Calculated properties

When monoclinic TiSiN₂O (Cc) is calculated with SevenNet-0 (machine-learned potential) (remark: without LO-TO splitting), the highest zone-center phonon frequency is 900 cm-1.
When tetragonal ScBN₂ (P4/mmm) is calculated with GGA-PBE (remark: without LO-TO splitting), the highest zone-center phonon frequency is 693 cm-1.
When trigonal GeSSe (P3m1) (ε_[1-100] = +1%, uniaxial) is calculated with PBE+D3(BJ) (remark: without LO-TO splitting), the highest zone-center phonon frequency is 347 cm-1.
When tetragonal KBiHf₂S₆ (P4/mmm) is calculated with MACE-MPA-0 (machine-learned potential) (remark: without LO-TO splitting), the highest zone-center phonon frequency is 415 cm-1.